Simulation summary

TaNb (space group Pm-3m)
functional: DFT-PBE
electronic DOS in a window of about ±0.4 eV centered on the Fermi energy: 1.367 states/eV per atom
modulus of rigidity (Hill average): 49.90 GPa
Young's modulus (Voigt–Reuss–Hill average): 137.2 GPa
mixing enthalpy (reference states: Nb and Ta, both in space group Im-3m): -2.304 meV per atom